| formula | case | functional | remark | result |
|---|---|---|---|---|
| reaction H2O2* → 2 OH* on Ir(111) precovered with 1.9 hfac per nm² | 1.61 nm² cell, hfac: hexafluoroacetylacetonate | harmonic transition-state theory on RPBE//rev-vdW-DF2 | an adsorbed state may be short-lived; the saddle has no imaginary mode on a rigid slab; the saddle is mainly another motion than the bond's breaking; the reactant is unbound in this method, so this means little | log10(k_1/s⁻¹), forward step, T = 200 °C 11.7; log10(k_1/s⁻¹), forward step, T = 300 °C 11.8; log10(k_1/s⁻¹), forward step, T = 400 °C 11.9 |
| *N₂O → *NO + *N on CH₂CHCH₂*-precovered Mo(110), 2.7 CH₂CHCH₂* nm⁻² | A = 1.12 nm² | harmonic transition-state theory on RPBE//rev-vdW-DF2 | an adsorbed state may be short-lived; it may split as it lands | log10(k_1/s⁻¹), forward step, T = 200 °C 8.3; log10(k_1/s⁻¹), forward step, T = 300 °C 9.1; log10(k_1/s⁻¹), forward step, T = 400 °C 9.7 |
| reaction Ru(Me-amd)2(CO)2* → Ru(Me-amd)(CO)2* + Me-amd* on Ru(10-15) precovered with 5.9 Al per nm² | 1.69 nm² cell, Me-amd: N,N'-dimethylacetamidinate | harmonic transition-state theory on optB88-vdW//rev-vdW-DF2 | the same calculation in rev-vdW-DF2 missed its lab check on clean surfaces' barriers; DFT didn't follow the whole path; may be too fast, as any rise to the separated fragments isn't counted | log10(k_1/s⁻¹), forward step, T = 200 °C 12.7; log10(k_1/s⁻¹), forward step, T = 300 °C 12.8; log10(k_1/s⁻¹), forward step, T = 400 °C 12.8; base-10 logarithm of the reactive sticking coefficient at 300 °C 0.0 |
| reaction Rh(C2H4)2(acac)* → Rh(CH3C(O)CHC(CH2)O)(C2H4)2* + H* on Rh(111) precovered with 5.1 C2H5 per nm² | 1.57 nm² cell, acac: acetylacetonate | harmonic transition-state theory on rev-vdW-DF2 | this method missed its lab check on clean surfaces' barriers; the barrier may be too high, as the path starts above the reactants' lowest state; may be too fast, as any rise to the separated fragments isn't counted | log10(k_1/s⁻¹), forward step, T = 200 °C -2.0; log10(k_1/s⁻¹), forward step, T = 300 °C 0.4; log10(k_1/s⁻¹), forward step, T = 400 °C 2.1; log10 of the probability of reaction per impinging gas molecule at 300 °C, provided the layer does not block it -11.8 |